Simulation summary

According to DFT-PBEsol, Mg4GeTeSe4 in I4/m has a reciprocal of the direction-averaged inverse hole effective mass of 0.127 m_0.
At the DFT-r2SCAN level, Cd2GeO4 in I4/mmm (remark: doubtful) shows a reciprocal of the direction-averaged inverse hole effective mass of 1.631 m_0.
According to r²SCAN+D3(BJ)-ATM, C<sub>2</sub>N<sub>2</sub>O<sub>6</sub>S<sub>2</sub> in C2/c (remark: doubtful) has a reciprocal of the direction-averaged inverse hole effective mass of 7.060 m_0.
At the EV93 level, ScHOSe in P2<sub>1</sub>/m shows a reciprocal of the direction-averaged inverse hole effective mass of 0.707 m_0.
According to DFT-r2SCAN, tetragonal AlGeO<sub>6</sub>Ta in P4<sub>2</sub>nm, no. 102 (+3% axial strain along [001] at fixed cross-section) has a reciprocal of the direction-averaged inverse hole effective mass of 1.602 m_0, a strain-induced change in total energy of 13.52 meV/atom and a uniaxial stress (+ tensile, − compressive) of 14.57 GPa.
At the rev-vdW-DF2 level, mercury(II) cyanamide in P2<sub>1</sub>/c (P = 4 GPa) shows a reciprocal of the direction-averaged inverse hole effective mass of 1.382 m_0.
According to mBJ, Cd<sub>2</sub>GeSiN<sub>4</sub> in I-42m (under biaxial strain of +1.5% in the (001) plane) has a reciprocal of the direction-averaged inverse hole effective mass of 1.874 m_0.
According to LAK, Ga<sub>3</sub>Al<sub>2</sub>P<sub>4</sub>As in R3m (with the lattice vectors of In<sub>3</sub>Al<sub>2</sub>P<sub>4</sub>As) has a reciprocal of the direction-averaged inverse hole effective mass of 0.246 m_0.
According to DFT-r2SCAN, ordered LiBTe<sub>0.25</sub>S<sub>0.25</sub>Se<sub>1.5</sub> in P1 has a reciprocal of the direction-averaged inverse hole effective mass of 0.401 m_0.
At the GFN1-xTB (tight binding) level, MoW<sub>3</sub>S<sub>8</sub> in Imm2 (uniaxial [100] strain of -1.5%, laterally clamped) shows a reciprocal of the direction-averaged inverse hole effective mass of 1.014 m_0.
According to LMBJ, ScBiO<sub>4</sub> in Cmmm has a reciprocal of the direction-averaged inverse hole effective mass of 2.149 m_0.
At the DFT-r2SCAN level, CuAgC<sub>4</sub>N<sub>6</sub> in Amm2 (under biaxial strain of -1% in the (001) plane) (remark: doubtful) shows a reciprocal of the direction-averaged inverse hole effective mass of 6.744 m_0.
At the PBEsol+D3(BJ) level, KNaSr<sub>2</sub>Cl<sub>6</sub> in R3 (+2.25% strain applied along the [11-20] axis) (remark: doubtful) shows a reciprocal of the direction-averaged inverse hole effective mass of 1.666 m_0.
According to HLE17, CaSbO<sub>3</sub> in R-3 (with the lattice vectors of CaBiO<sub>3</sub>) (remark: doubtful) has a reciprocal of the direction-averaged inverse hole effective mass of 1.825 m_0.
According to DFT-PBEsol, zirconium titanate in P2/c has a reciprocal of the direction-averaged inverse hole effective mass of 1.501 m_0.
According to MGGAC, C<sub>2</sub>ClNO in P-1 (remark: doubtful) has a reciprocal of the direction-averaged inverse hole effective mass of 4.511 m_0.